Simulation summary

the appearance of Cl⁺ from gaseous CoCl(OH) under electron impact (co-products: Co(OH) + 2 e⁻) was studied in PBE0-D3(BJ)//ωB97X-D3(BJ) (remark: not checked against measurements), where its thermochemical threshold at 0 K equals 17.46 eV.

the gas-phase ion-pair formation e⁻ + Ni(CO)3 → Ni(CO)2⁻ + CO⁺ + e⁻ was studied in CCSD(T)//ωB97X-D3(BJ) (remark: not checked against measurements; spin-contaminated), where its thermochemical threshold at 0 K equals 15.06 eV.

the gas-phase ion-pair formation e⁻ + WCl2(NH2) → WCl(NH2)⁺ + Cl⁻ + e⁻ was studied in CCSD(T)//ωB97X-D3(BJ) (remark: not checked against measurements), where its thermochemical threshold at 0 K equals 8.34 eV.

Within PBE0-D3(BJ)//ωB97X-D3(BJ), the gas-phase dissociative ionization e⁻ + Ir(MeCp) → Ir⁺ + MeCp + 2 e⁻ (remark: not checked against measurements; includes a large, rough spin-orbit shift; a ground state's spin is unsure) is found to have a thermochemical threshold at 0 K of 11.70 eV.